Computed values

| Crystal | Symmetry | Case | Theory | Remark | Result |
|---|---|---|---|---|---|
| ordered In$_{0.5}$Al$_{0.5}$P | P3m1, trigonal | - | PBE | - | ρ 3.601 g/cm3; average nearest-neighbor distance ⟨d$_{NN}$⟩ 2.432 Å; cell parameter a 4.038 Å; c-axis lattice parameter 6.654 Å; average In-site bond length (4 nearest neighbors) 2.539 Å |
| GeSb$_{2}$SeTe$_{3}$ | - | sheet | HSE06@PBE | doubtful | ionization potential (IP) 5.1 eV |
| GeSi$_{5}$ | Imm2, orthorhombic | uniaxial strain ε = +2% along [001] | CHGNet 0.3.0 (machine-learned potential) | without LO-TO splitting | highest-frequency Γ mode without LO–TO splitting 384 cm^-1 |
| ordered NiGa$_{0.4}$Al$_{0.6}$ | P4/mmm, tetragonal | - | PBE | - | cell parameter a 2.917 Å; c-axis lattice parameter 14.38 Å; ρ 6.971 g/cm3; average nearest-neighbor distance ⟨d$_{NN}$⟩ 2.512 Å |